First-principles data

TASK run on single oxygen vacancy with an added NH unit near the amorphous ZrO₂/amorphous Al₂O₃ heterointerface, at a depth of 0.1 Å in amorphous Al₂O₃ from interface 1 (remark: one site in one model; one charge is only metastable; the same calculation in HSE06 missed its lab check) finished: (+1/0) charge transition level above the a-ZrO₂ VBM = -0.01 eV